Computed values

r²SCAN gives the As_Si–F_Si pair (with F off-center) in nickel monosilicide (NiSi) in No. 62 (MnP-type, 96-site supercell, pair separation 3.00 Å, lattice-site separation 2.65 Å, no common host neighbors, F coordinated by 3 Ni) (remark: not checked against measurements; may include binding to the vacancy beside F; the interaction reaches far, so further shells and periodic images may matter) a binding energy (positive if they attract) of 0.336 eV. r²SCAN gives the Ti-P complex formed by replacing two Mo atoms with one Ti and one P in molybdenum (Mo) in No. 229 (108-site supercell, pair separation 4.46 Å, lattice-site separation 4.46 Å, 2 common host neighbors) (remark: this method missed its lab check on indium's pairs in Cu and Ag) a binding energy (positive if they attract) of -0.020 eV. HSE06+rVV10 on r2SCAN+rVV10 geometries gives one Bi atom on free-standing monolayer 1H-MoS2 with Re in place of one Mo (remark: the same calculation in r2SCAN+rVV10 missed its lab check; may not be converged) a binding energy (at its deepest site, against the free atom, positive if bound) of 0.47 eV and an energy relative to an adatom on the pristine sheet (at its deepest site) of -0.10 eV. r²SCAN predicts that the Cu_Ir–O_Ir pair (with O off-center) in iridium (Ir) in No. 225 (3.34 Å pair in a 108-site cell, parent sites 3.85 Å apart, 2 host atoms common to both first shells, O–Ir coordination number 3) (remark: this method missed its lab check on indium's pairs in Cu and Ag; may include binding to the vacancy beside O) has a binding energy (positive if they attract) of -0.018 eV. PBEsol on rescaled r2SCAN geometries predicts that the B-H pair (interstitial B and interstitial H) in Ru in P63/mmc (96-site supercell, 5.15 Å apart, sharing no host neighbours, B beside 6 Ru, H beside 6 Ru) (remark: not checked against measurements) has a binding energy (positive if they attract) of -0.007 eV. PBEsol on rescaled r2SCAN geometries gives the Cu-O pair (Cu on Ni's site and O off-centre on a vacant Ni site) in NiAl in Pm-3m (CsCl type structure, 108-site supercell, 5.71 Å apart, on lattice sites 4.96 Å apart, sharing no host neighbours, O beside 4 Al and 1 Ni) (remark: not checked against measurements; may include binding to the vacancy beside O) a binding energy (positive if they attract) of 0.009 eV. rev-vdW-DF2 on r2SCAN+rVV10 geometries predicts that single P atom on free-standing 1H-MoS$_{2}$ (monolayer), O_S substitutional defect on the upper face (remark: barely checked against measurements; a lower state that displaces an atom of the sheet isn't counted) has a binding energy (at its deepest site, against the free atom, positive if bound) of 1.13 eV and an energy relative to an adatom on the pristine sheet (at its deepest site) of -0.19 eV. HSE06+rVV10 on r2SCAN+rVV10 geometries predicts that Sr adatom on a free-standing 1H-MoTe$_{2}$ monolayer containing a single top-layer Te vacancy (remark: the same calculation in r2SCAN+rVV10 missed its lab check) has a binding energy (at its deepest site, against the free atom, positive if bound) of 4.29 eV, an energy relative to the free atom (at the transition state for passing through) of 0.18 eV, an energy relative to an adatom on the pristine sheet (at its deepest site) of -2.80 eV and an energy relative to an adatom on the pristine sheet (at the transition state for passing through) of 1.67 eV. r2SCAN+rVV10 gives one Hf atom on a free-standing 1H-MoTe$_{2}$ sheet with an isolated Mo vacancy (remark: this method missed its lab check) a binding energy (at its deepest site, against the free atom, positive if bound) of 11.31 eV, an energy relative to bulk Hf (at its deepest site) of -4.62 eV and an energy relative to an adatom on the pristine sheet (at its deepest site) of -9.17 eV. PBEsol on rescaled r2SCAN geometries gives a pair of Mn atoms, each substituting for Cu, in copper dialuminide (CuAl$_{2}$) in No. 140 (θ phase, supercell of 96 sites, pair separation 4.31 Å versus 4.24 Å between the ideal lattice sites, 2 common host neighbours, antiferromagnetic alignment) (remark: not checked against measurements; the functionals find different magnetic states) a binding energy (positive if they attract) of -0.076 eV. RPBE on rescaled r2SCAN geometries predicts that a pair of substitutional copper (replacing rhodium) and interstitial nitrogen atoms in elemental rhodium (Rh) in No. 225 (108 atoms in the defect-free supercell) (remark: not checked against measurements) has a binding energy (of the most stable configuration found, positive if they attract) of 0.167 eV. rev-vdW-DF2 on r2SCAN+rVV10 geometries gives isolated Re atom on substrate-free 1H-WSe$_{2}$ single layer with two side-by-side through-thickness Se divacancies (remark: the same calculation in r2SCAN+rVV10 missed its lab check; at its deepest site the atom has taken the place of one W, which it pushed off) a binding energy (at its deepest site, against the free atom, positive if bound) of 5.93 eV and an energy relative to an adatom on the pristine sheet (at its deepest site) of -4.98 eV.